Calculated properties

## a-InGaZnO (In:Ga:Zn = 4:1:1), O atom (of a hydroxyl; neighbours Ga at 2.05 Å (which has 6 O), In at 2.26 Å (5 O), In at 2.34 Å (6 O); H at 0.991 Å; 0.99 Å from the defect) at interstitial H (charge +1; as a hydroxyl; nearest metals Ga at 2.7 Å, In at 2.7 Å, In at 2.8 Å, In at 2.9 Å and In at 3.0 Å), 1 eV broadening, energy scale calibrated to ZnO's measured peak
r2SCAN with half a core hole results
remark: such values missed their lab check; a learned potential made the glass; includes a lasting rearrangement of the glass
rising-edge energy at 0.25 Mb in the O K-edge absorption spectrum: 532.70 eV
O K-edge XAS centroid (528–548 eV): 540.09 eV
energy position of peak 1 of 4 in the O K-edge X-ray absorption near-edge structure: 536.2 eV
energy of the 2nd of 4 maxima in the oxygen K-edge X-ray absorption spectrum: 538.4 eV
E_peak (O K-edge absorption, peak 3 of 4): 540.5 eV
O K-edge XAS peak position (4th of 4 peaks): 542.3 eV

## a-GaZnO (Ga:Zn = 1:5), Zn atom (bonded to 4 O at 1.88 to 2.10 Å) (the lower in coupling of 2 such), defect-free, quenched sample 5
r²SCAN results
remark: such values missed their lab check; a learned potential made the glass
C_Q (e²qQ/h) of ⁶⁷Zn: -32.9 MHz
η (EFG): 0.15

## B1 lead(II) selenide, selenium-site iodine
r2SCAN+rVV10 with HSE06 band edges + a hydrogenic model with r2SCAN's band mass results
remark: spin-orbit coupling matters here, and is left out; this method missed its lab check
(+/0) thermodynamic transition level above the valence band edge: 0.72 eV
(+/0) thermodynamic transition level below the conduction band edge: 0.00 eV

## monoclinic hafnium dioxide, pair made of hafnium-site calcium and hafnium-site niobium, charge 0, spin 1/2, about C1 symmetry, nucleus: O with 3 Hf at 2.04 to 2.16 Å, 2.61 Å from the atom with the most spin
HSE06 results
remark: this charge is never the stable one
p-orbital spin population in the atom's PAW sphere: 0.079 electrons

## AlH₂F surface species on a NiAl(100) slab with aluminum termination
RPBE//rev-vdW-DF2 results
remark: the same calculation in rev-vdW-DF2 missed its lab check
Ead (negative = bound): -2.19 eV
reaction energy of formation from solid aluminum, gaseous HF and gaseous H₂: -2.60 eV

## corundum (aluminium oxide), pair made of aluminum-site zirconium and aluminum-site zirconium, charge -1, spin 1/2, about Ci symmetry, nucleus: Al with 6 O at 1.85 to 2.00 Å, 2.91 Å from the atom with the most spin, mean of 2 alike
DD-PBE0 on HSE06 geometries results
remark: the isotropic part lacks core polarization
a_iso(²⁷Al): 7.24 MHz
axial part b of the aluminum-27 hyperfine interaction (A∥ = A_iso + 2b): 0.38 MHz

## rutile germanium oxide, germanium-site technetium, net spin 3 μB at charge 0 and 2 μB at charge -1
r²SCAN results
remark: one charge would lose its carrier to a band
generalized coordinate change ΔQ, charge states 0/-1: 0.76 amu^½ Å
maximum ionic displacement between the 0 and -1 charge states: 0.04 Å

## SiClN(C(CH₃)(NCH₃))(CH₃)(ads) → SiN(C(CH₃)(NCH₃))(CH₃)(ads) + Cl(ads) on NiSi(010) with Ni/Si termination (axes b < a < c)
r2SCAN+rVV10//rev-vdW-DF2 results
remark: not checked against measurements
reaction energy for separately adsorbed reactants and products: -0.15 eV